Computed values

Calculations on a ZnAlSbTe(11-20) slab (#160) (4.3 Å film) with TM yield a conduction band minimum below the vacuum level of 3.4 eV.